* amorphous oxide with a metal composition of In:Ga:Zn = 1:1:2, O atom (bonded to 2 Ga and 1 Zn; 3.43 Å from the defect) at an O vacancy (charge 0; the missing O was bonded to 1 In and 2 Zn; nearest metals In at 1.8 Å, Zn at 1.8 Å, Zn at 2.2 Å, Zn at 2.8 Å and In at 3.4 Å): r²SCAN (remark: not checked against measurements; a learned potential made the glass; with the core hole its sign may differ) initial-state contribution to the O 1s binding energy shift from the average over O atoms in the defect-free film 0.08 eV, ΔEB(O 1s, initial state) with respect to the same site in the defect-free cell -0.18 eV
* clean Cu(111) surface, reaction [CH3S]* + Hf(NMe2)4 → NMe2* + [CH3S]Hf(NMe2)3 (Hf(NMe2)4 = tetrakis(dimethylamido)hafnium) at a full inhibitor layer of methanethiol (bound by MeSH → CH3S* + ½ H2; 6.1 per nm²), less one molecule per cell,, in-plane cell area 1.48 nm², pressure of the gas 10 Pa: transition-state theory on r²SCAN+rVV10 (remark: not checked against measurements; with estimated vibrations) Arrhenius activation energy for reaction from the adsorbed state (250 °C) 0.70 eV, log10(A / s⁻¹) for the reaction from the adsorbed state at 250 °C 13.1, log10[k(250 °C)/s⁻¹] for the adsorbed precursor state reacting 6.4, log kb (base 10, backward reaction, s⁻¹) at 250 °C 9.9, −kB d ln k_des/d(1/T) of the gaseous product at 250 °C 1.35 eV, log10 of the product desorption prefactor in s⁻¹ (250 °C) 21.0
* gas-phase reaction cyclo[CH2CH2CH2CHCH] → cyclo[CH2CHCH2CHCH] + H: RPBE//PBE0-D3(BJ) (remark: not checked against measurements) heat of reaction, ΔH, at 298 K 372.4 kJ/mol
* aluminum replacing one titanium atom 1.0 Å below the silicon-terminated (021) face of C49-TiSi2, axes a < c < b, Al relaxes off the site: rev-vdW-DF2 (remark: this method missed its lab check on pure metals; the real surface would probably be partly covered by its own adatoms) E_sub (Al replacing Ti, solid Al and Ti as references) 2.06 eV
* hydroxylated monoclinic HfO2(001), with 7.6 bridging OH per nm², N atom (in C8H25HfN4; bonded to H, 2 C and Hf; donating an H bond to O) of reacted Hf(NMe2)4 (turned into C8H25HfN4 (with H from the slab, on Hf and O)), coverage 0.95 per nm²: r²SCAN+rVV10 (remark: other products may be lower) N–H bond length 1.04 Å, N–C bond length 1.47 Å, N–Hf bond length 2.35 Å, H-to-acceptor separation in the H bond donated to oxygen 1.67 Å, height h above the top non-H atom of the adsorbate-free slab 1.9 Å
* OH-terminated amorphous SiO2 (4.1 OH nm⁻²), Si atom (in a molecule with no bond to the surface; bonded to 2 H and 2 N) of intact adsorbed SiH2(NHtBu)2, adsorbed at a surface density of 0.69 × 10¹⁴ per cm²: PBEsol ΔSCF on r²SCAN+rVV10 geometries (remark: its lab check passed, but had no case like this; one small patch, and a learned potential made the glass; the surface is metastable, as it has a lower form) EB(Si 2p3/2) (adsorbate-free surface E_vac = 0, calibrated to one experimental line) 106.32 eV, XPS chemical shift of Si 2p3/2 from the substrate component -2.27 eV
* 180-degree domain wall lying in (100) in ferroelectric Pca21 ZrO2, tetragonal pattern retained, polar layers in registry, +2% biaxial strain perpendicular to the polar axis: PBEsol (remark: not checked against measurements) domain wall energy 149.2 mJ/m², wall-migration barrier for the entire wall advancing one step, each O staying in its own cation tetrahedron 87.1 mJ/m², change of P across the DW, with O remaining inside its cation tetrahedron 93.1 μC/cm2
* amorphous indium gallium oxide with an atomic In:Ga ratio of 1:5, In atom (neighbours O at 2.10, 2.13, 2.14, 2.24 and 2.58 Å; nearest metal Ga at 3.12 Å; 3.55 Å from the defect) with the most spin in its sphere at an O vacancy holding one H (charge 0; as H on metal; the missing O was bonded to 3 Ga; nearest metals Ga at 1.7 Å, Ga at 1.8 Å, Ga at 2.2 Å, Ga at 3.4 Å and Ga at 3.5 Å): HSE06 on r²SCAN geometries (remark: not checked against measurements; a learned potential made the glass; it may ionize in a larger cell; this method's Ga and In couplings were 30 to 70% too small in two measured radicals; the isotropic part lacks core polarization; this form is never the stable one in HSE06) Fermi contact term for ¹¹⁵In 3681 MHz, ¹¹⁵In hyperfine coupling tensor principal component (smallest in magnitude) 3622 MHz, ¹¹⁵In HFCC (intermediate-magnitude principal component) 3623 MHz, ¹¹⁵In A-tensor principal value (largest by absolute value) 3797 MHz